Calculated properties

At the HSE06+D3 level, rhombohedral S (at 2 GPa) shows a volume strain ε_V of -16.73 %.